Formula & Symmetry & System & Method & Remark & Result \\
\hline
monoclinic wolframite-type copper tungstate & P2/c & +3% biaxial strain parallel to (010), zero out-of-plane strain & r2SCAN & not the ground state; doubtful: two programs disagree under PBEsol & strain energy E_s 17.54 meV/atom; ⟨σ_∥⟩ (tension positive) 7.996 GPa \\
Be2HgZnTe4 & P3m1 & - & PBEsol+U & - & B_0 51 GPa \\